Computed values

TlRaCl3 (space group Pnma) was studied in HSE06 hybrid DFT, where its calculated minimum direct band gap equals 5.16 eV.